Simulation summary

TaNb3O10 (Pm, #6) | PBE (remark: doubtful: it includes the strain energy of another functional's geometry) | energy of mixing from Ta2O5 and Nb2O5 in the Pmmn structure 2.107 meV/atom